Relaxed structures from a DFT study of the reaction N-H* + TiI4 → N-TiI3* + HI (first ligand exchange) on TiN(111), with a full layer of NH in the places of the next N

They can include metastable forms and reference structures, such as a clean host or a free molecule. Learned potentials proposed many of the starting structures, and made any amorphous part.

A slab (H11I3N48O12Ti49), relaxed in r2SCAN+rVV10 with the first 48 atoms held:
123
Lattice="10.3475 0 0 -5.1737 8.9612 0 0 0 30" pbc="T T F"
O 1.725 0 6
O 6.898 0 6
O -0.862 1.494 6
O 4.311 1.494 6
O 1.725 2.987 6
O 6.898 2.987 6
O -0.862 4.481 6
O 4.311 4.481 6
O -3.449 5.974 6
O 1.725 5.974 6
O -0.862 7.468 6
O 4.312 7.468 6
Ti 3.449 0 6.95
Ti 8.623 0 6.95
Ti 0.862 1.494 6.95
Ti 6.036 1.494 6.95
Ti -1.725 2.987 6.95
Ti 3.449 2.987 6.95
Ti 0.862 4.481 6.95
Ti 6.036 4.481 6.95
Ti -1.725 5.974 6.95
Ti 3.449 5.974 6.95
Ti -4.311 7.468 6.95
Ti 0.862 7.468 6.95
N 0 0 8.169
N 5.174 0 8.169
N 2.587 1.494 8.169
N 7.761 1.494 8.169
N 0 2.987 8.169
N 5.174 2.987 8.169
N -2.587 4.481 8.169
N 2.587 4.481 8.169
N 0 5.974 8.169
N 5.174 5.974 8.169
N -2.587 7.468 8.169
N 2.587 7.468 8.169
Ti 1.725 0 9.389
Ti 6.898 0 9.389
Ti -0.862 1.494 9.389
Ti 4.311 1.494 9.389
Ti 1.725 2.987 9.389
Ti 6.898 2.987 9.389
Ti -0.862 4.481 9.389
Ti 4.311 4.481 9.389
Ti -3.449 5.974 9.389
Ti 1.725 5.974 9.389
Ti -0.862 7.468 9.389
Ti 4.312 7.468 9.389
N 3.45 -0.001 10.612
N 8.616 0.004 10.614
N 0.859 1.488 10.609
N 6.034 1.498 10.614
N -1.724 2.987 10.612
N 3.448 2.985 10.61
N 0.866 4.481 10.61
N 6.039 4.48 10.61
N -1.718 5.974 10.609
N 3.449 5.975 10.609
N 0.862 7.475 10.614
N 6.035 7.465 10.61
Ti 5.174 0.012 11.839
Ti 2.58 1.493 11.835
Ti 7.752 1.5 11.838
Ti 0.007 2.984 11.822
Ti 5.168 2.997 11.835
Ti -2.582 4.487 11.835
Ti 2.59 4.486 11.824
Ti 0.012 5.977 11.831
Ti 5.169 5.974 11.824
Ti -2.587 7.461 11.822
Ti 2.593 7.459 11.833
Ti 5.166 8.953 11.83
N 4.312 1.492 13.049
N 1.727 2.983 13.039
N 6.899 2.985 13.048
N -0.841 4.479 13.048
N 4.305 4.492 13.048
N -3.447 5.97 13.039
N 1.727 5.982 13.048
N 4.304 7.469 13.047
N -3.459 8.942 13.048
N 6.89 0.015 13.059
N 9.484 1.49 13.051
N -0.859 7.468 13.051
Ti 8.605 0.003 14.314
Ti 0.854 1.477 14.3
Ti -1.715 2.995 14.297
Ti 3.439 2.953 14.26
Ti 0.877 4.472 14.265
Ti 6.072 4.473 14.26
Ti -1.705 5.973 14.3
Ti 3.439 5.992 14.259
Ti 0.871 7.485 14.314
Ti 6.037 7.452 14.264
Ti -1.735 8.957 14.298
Ti 5.999 1.56 14.352
N 2.565 1.469 15.303
N -2.554 4.488 15.303
N -2.592 7.452 15.35
N 2.583 7.476 15.323
N 5.16 0.01 15.357
N 7.759 1.511 15.357
N 0.017 2.984 15.35
N 5.139 3.047 15.407
N 0.024 5.97 15.352
N 5.166 8.939 15.352
N 2.672 4.458 15.467
N 5.153 5.888 15.467
H 2.614 1.55 16.333
H 2.115 4.549 16.325
H 7.698 4.48 16.333
H 5.344 6.421 16.325
H 5.141 0.054 16.375
H 7.732 1.553 16.375
H 0.012 2.977 16.368
H 0.018 5.981 16.37
H 2.65 7.367 16.356
H -2.586 7.454 16.368
H 5.158 8.947 16.37
Ti 4.433 4.272 16.689
I 3.212 2.484 18.413
I 6.596 4.364 18.411
I 3.258 6.378 18.401

A slab (H11I3N48O12Ti49), relaxed in r2SCAN+rVV10 with the first 48 atoms held:
123
Lattice="10.3475 0 0 -5.1737 8.9612 0 0 0 30" pbc="T T F"
O 1.725 0 6
O 6.898 0 6
O -0.862 1.494 6
O 4.312 1.494 6
O 1.725 2.987 6
O 6.898 2.987 6
O -0.862 4.481 6
O 4.312 4.481 6
O -3.449 5.974 6
O 1.725 5.974 6
O -0.862 7.468 6
O 4.312 7.468 6
Ti 3.449 0 6.95
Ti 8.623 0 6.95
Ti 0.862 1.494 6.95
Ti 6.036 1.494 6.95
Ti -1.725 2.987 6.95
Ti 3.449 2.987 6.95
Ti 0.862 4.481 6.95
Ti 6.036 4.481 6.95
Ti -1.725 5.974 6.95
Ti 3.449 5.974 6.95
Ti -4.312 7.468 6.95
Ti 0.862 7.468 6.95
N 0 0 8.17
N 5.174 0 8.17
N 2.587 1.494 8.17
N 7.761 1.494 8.17
N 0 2.987 8.17
N 5.174 2.987 8.17
N -2.587 4.481 8.17
N 2.587 4.481 8.17
N 0 5.974 8.17
N 5.174 5.974 8.17
N -2.587 7.468 8.17
N 2.587 7.468 8.17
Ti 1.725 0 9.389
Ti 6.898 0 9.389
Ti -0.862 1.494 9.389
Ti 4.312 1.494 9.389
Ti 1.725 2.987 9.389
Ti 6.898 2.987 9.389
Ti -0.862 4.481 9.389
Ti 4.312 4.481 9.389
Ti -3.449 5.974 9.389
Ti 1.725 5.974 9.389
Ti -0.862 7.468 9.389
Ti 4.312 7.468 9.389
N 3.449 0.007 10.615
N 0.863 1.492 10.611
N 6.029 1.499 10.617
N 3.448 2.991 10.613
N 8.619 2.983 10.61
N 0.862 4.478 10.61
N 6.037 4.48 10.613
N -1.722 5.974 10.61
N 3.454 5.975 10.611
N -4.305 7.467 10.609
N 0.862 7.469 10.608
N 3.449 8.96 10.61
Ti 2.587 1.505 11.839
Ti 7.753 1.486 11.832
Ti -0.007 2.984 11.833
Ti 5.166 2.995 11.843
Ti -2.58 4.477 11.825
Ti 2.585 4.489 11.832
Ti 0.003 5.979 11.82
Ti 5.18 5.98 11.837
Ti -2.576 7.471 11.832
Ti 2.581 7.47 11.821
Ti 0.005 8.953 11.833
Ti 5.175 8.955 11.823
N 6.89 0.004 13.048
N 9.476 1.476 13.05
N 1.725 2.984 13.047
N -0.86 4.475 13.038
N 1.719 5.987 13.041
N -0.86 7.477 13.046
N 4.315 7.463 13.038
N 1.728 -0.001 13.053
N 4.304 1.508 13.062
N 6.896 2.984 13.057
N 4.314 4.479 13.051
N -3.429 5.972 13.052
Ti 3.453 0.02 14.316
Ti 0.851 1.487 14.297
Ti 6.018 1.495 14.32
Ti 8.615 2.97 14.307
Ti 3.408 3.053 14.35
Ti 0.849 4.446 14.251
Ti 6.044 4.489 14.308
Ti -1.711 5.968 14.26
Ti 3.483 5.963 14.257
Ti -4.289 7.467 14.305
Ti 0.857 7.49 14.255
Ti 3.453 8.944 14.262
N 5.171 0.004 15.336
N -0.02 2.965 15.311
N 5.2 5.981 15.316
N 2.571 1.506 15.357
N 7.756 1.472 15.353
N 5.169 3.003 15.361
N -2.569 4.48 15.352
N 2.551 4.548 15.396
N -2.56 7.462 15.351
N 5.165 8.943 15.35
N 0.092 5.934 15.452
N 2.549 7.389 15.454
H 0.081 3.026 16.336
H 5.101 6.027 16.341
H -0.466 6.099 16.307
H 2.845 7.875 16.31
H 7.772 1.476 16.37
H 2.534 1.573 16.376
H 5.131 3.024 16.378
H -2.564 4.498 16.369
H -2.524 7.471 16.371
H 0.009 8.824 16.362
H 5.172 8.929 16.369
Ti 1.824 5.766 16.68
I 1.221 3.688 18.385
I 3.895 6.501 18.409
I 0.088 7.457 18.398

A slab (H11I3N48O12Ti49), relaxed in r2SCAN+rVV10 with the first 48 atoms held:
123
Lattice="10.3475 0 0 -5.1737 8.9612 0 0 0 30" pbc="T T F"
O 1.725 0 6
O 6.898 0 6
O -0.862 1.494 6
O 4.312 1.494 6
O 1.725 2.987 6
O 6.898 2.987 6
O -0.862 4.481 6
O 4.312 4.481 6
O -3.449 5.974 6
O 1.725 5.974 6
O -0.862 7.468 6
O 4.312 7.468 6
Ti 3.449 0 6.95
Ti 8.623 0 6.95
Ti 0.862 1.494 6.95
Ti 6.036 1.494 6.95
Ti -1.725 2.987 6.95
Ti 3.449 2.987 6.95
Ti 0.862 4.481 6.95
Ti 6.036 4.481 6.95
Ti -1.725 5.974 6.95
Ti 3.449 5.974 6.95
Ti -4.312 7.468 6.95
Ti 0.862 7.468 6.95
N 0 0 8.17
N 5.174 0 8.17
N 2.587 1.494 8.17
N 7.761 1.494 8.17
N 0 2.987 8.17
N 5.174 2.987 8.17
N -2.587 4.481 8.17
N 2.587 4.481 8.17
N 0 5.974 8.17
N 5.174 5.974 8.17
N -2.587 7.468 8.17
N 2.587 7.468 8.17
Ti 1.725 0 9.389
Ti 6.898 0 9.389
Ti -0.862 1.494 9.389
Ti 4.312 1.494 9.389
Ti 1.725 2.987 9.389
Ti 6.898 2.987 9.389
Ti -0.862 4.481 9.389
Ti 4.312 4.481 9.389
Ti -3.449 5.974 9.389
Ti 1.725 5.974 9.389
Ti -0.862 7.468 9.389
Ti 4.312 7.468 9.389
N 3.455 0.002 10.613
N 0.87 1.493 10.608
N 6.036 1.495 10.613
N 3.452 2.999 10.609
N 8.619 2.981 10.612
N 0.856 4.478 10.609
N 6.031 4.484 10.612
N -1.732 5.969 10.613
N 3.446 5.98 10.614
N -4.305 7.47 10.614
N 0.86 7.465 10.61
N 3.457 8.955 10.611
Ti 0.013 0.008 11.838
Ti 2.606 1.512 11.813
Ti 7.765 1.469 11.822
Ti -0.003 2.977 11.833
Ti 5.176 2.989 11.841
Ti 2.569 4.491 11.821
Ti 7.752 4.463 11.827
Ti -0.012 5.97 11.831
Ti 5.174 5.986 11.825
Ti -2.573 7.473 11.83
Ti 2.573 7.48 11.832
Ti 0.012 8.959 11.844
N -0.86 1.49 13.042
N 4.307 1.499 13.041
N 1.725 2.983 13.047
N 6.884 3 13.043
N -0.872 4.468 13.05
N 4.306 4.496 13.05
N 1.733 5.972 13.044
N -0.86 7.457 13.045
N 4.318 7.478 13.039
N -3.436 8.949 13.048
N 6.9 0.004 13.065
N -3.449 5.973 13.051
Ti 8.65 0.002 14.248
Ti 6.019 1.529 14.249
Ti 0.842 7.435 14.249
Ti 3.452 0 14.253
Ti 0.866 1.484 14.295
Ti 3.441 2.985 14.29
Ti 8.623 2.984 14.254
Ti 0.855 4.472 14.298
Ti -1.714 5.969 14.297
Ti 3.484 5.966 14.307
Ti 5.999 4.534 14.397
Ti 6.008 7.425 14.391
N 0.014 0.014 15.332
N 2.602 1.49 15.347
N -0.011 2.971 15.345
N 5.158 2.988 15.325
N 2.569 4.49 15.347
N -0.009 5.955 15.326
N 5.154 5.985 15.279
N 7.764 4.463 15.353
N -2.563 7.473 15.352
N 7.705 1.445 15.461
N 2.566 7.545 15.474
N 0.072 8.942 15.46
H 4.612 0.059 16.27
H 8.081 1.955 16.274
H 0.091 6.007 16.349
H 2.883 6.982 16.278
H 10.259 0.053 16.356
H 2.612 1.497 16.367
H -0.003 2.949 16.364
H 5.142 2.901 16.352
H -2.566 4.497 16.37
H 2.581 4.493 16.366
H -2.585 7.462 16.369
Ti 6.889 0.002 16.727
I 9.012 0.722 18.423
I 5.194 1.508 18.411
I 1.231 6.777 18.418
